Calculated properties

r2SCAN+rVV10 predicts that a random alloy of Ge₀.₈₇₅V₀.₁₂₅S (Pnma) (remark: The cell didn't keep the structure that is given, since its layers have bonded to each other (one V-S contact between them has closed from 3.18 to 2.51 Å), so its values are those of a distorted form) has an energy of formation of -0.34 eV per atom.

r2SCAN with HSE06 band edges gives the Li(Ge) defect in lithium metagermanate (Li₂GeO₃) (Cmc2₁) (in the growth that favours it most) a formation energy with Fermi level at valence band top (charge 0) of 3.09 eV, a formation energy with Fermi level at valence band top (charge -1) of 6.09 eV, a formation energy with Fermi level at valence band top (charge -2) of 10.17 eV and a formation energy with Fermi level at valence band top (charge -3) of 15.14 eV.

HSE06 gives the C(O) defect in a-O₆₆.₆₇Ge₃₃.₃₃ (mean over sites) (remark: this method missed its lab check; a learned potential made the glass) a vertical level above valence band (charge +1 to +2) of 1.10 eV, a vertical level below conduction band (charge +1 to +2) of 4.13 eV, a vertical level above valence band (charge -1 to 0) of 1.77 eV, a vertical level below conduction band (charge -1 to 0) of 3.48 eV, a vertical level above valence band (charge -2 to -1) of 3.18 eV and a vertical level below conduction band (charge -2 to -1) of 2.09 eV.

r2SCAN+U gives RbPuIrO₆ (C2/m) a quadrupole coupling size (Ir) of 262 MHz and a highest NQR line (Ir) of 134 MHz.

r2SCAN with spin–orbit coupling gives Gd2Ge2O7 (C2/m) an orbital moments (spins along [−0.08 0 1], Gd) of 0.016 μB and an orbital moments (spins along b, Gd) of 0.015 μB.

r2SCAN predicts that PtAuSb (C2/m) has a field gradient Vzz (Pt) of -6.25 ×10²¹ V/m², a field gradient's asymmetry (Pt) of 0.95, a field gradient Vzz (Au) of -10.5 ×10²¹ V/m², a field gradient's asymmetry (Au) of 0.74, a quadrupole coupling size (Au) of 140 MHz and a highest NQR line (Au) of 75.8 MHz.

r2SCAN with HSE06 band edges predicts that Ba on Mg's site in Ba2MgMoO6 (Fm-3m) (in the growth that favours it most) has a formation energy with Fermi level at valence band top (charge +1) of 2.26 eV and a formation energy with Fermi level at valence band top (charge 0) of 3.39 eV.

r2SCAN with spin–orbit coupling predicts that CoIr (C2/m) has an orbital moments (spins along [−0.40 0 1], Ir) of 0.034 μB, an orbital moments (spins along b, Co) of 0.099 μB and an orbital moments (spins along b, Ir) of 0.072 μB.

GW (G0W0 from r2SCAN) predicts that La₂HfO₅ (C2/c) has a calculated least direct gap of 5.29 eV, a calculated band gap with spin-orbit coupling of 5.25 eV and a calculated least direct gap with spin-orbit coupling of 5.28 eV.

r2SCAN gives Y4Pd5Pt (C2/m) a field gradient Vzz (Pt) of 22.6 ×10²¹ V/m² and a field gradient's asymmetry (Pt) of 0.70.

r2SCAN gives Ti₃Au₂Al (P4/mmm) a field gradient Vzz (Au) of -20.5 ×10²¹ V/m², a field gradient's asymmetry (Au) of 0.00, a quadrupole coupling size (Au) of 271 MHz and a highest NQR line (Au) of 135 MHz.

r2SCAN predicts that Ba₃Pt₂Au (Cmmm) has a field gradient Vzz (Pt) of 1.96 ×10²¹ V/m², a field gradient's asymmetry (Pt) of 0.30, a field gradient Vzz (Au) of -2.44 ×10²¹ V/m², a field gradient's asymmetry (Au) of 0.87, a quadrupole coupling size (Au) of 32.2 MHz and a highest NQR line (Au) of 18.0 MHz.

r2SCAN predicts that TiCuGa (P-6m2) has a Curie Weiss temperature of -2.4 K.

r2SCAN with spin–orbit coupling gives MnCu₄Au (F-43m) an orbital moments (spins along c, Mn) of 0.005 μB, an orbital moments (spins along c, Au) of 0.018 μB and an orbital moments (spins along a, Mn) of 0.006 μB.

r2SCAN predicts that Ca₃Ga₂Si₃O₁₂ garnet (at 600 K) has a frequency below which heat is carried in 100 nm grains (50%) of 91 cm-1 and a frequency below which heat is carried in 100 nm grains (90%) of 262 cm-1.

r2SCAN predicts that Fr₂CuF₈ (I4/mmm) has a sizes of spin moments (with spin-orbit coupling, Cu) of 0.52 μB.